Simulation summary

Calculations on InGaZnO4 (R3m) with [La_Ga] = 7.7×10²⁰ cm⁻³ (6.25% of all Ga sites) (periodically doped crystal, Ga and Zn segregated by layer, neutral dopants, cell held at the pristine r2SCAN size and shape, no spin-orbit interaction) with TASK on r2SCAN geometries (remark: not checked against measurements) yield a mean energy of the La f level in the conduction band (above the valence band edge) of 5.92 eV, a bottom of the La f level in the conduction band (above the valence band edge) of 5.81 eV, a top of the La f level in the conduction band (above the valence band edge) of 6.01 eV, a filling of the La f level in the conduction band of 0.0 % and a share on La of the La f level in the conduction band of 39 %.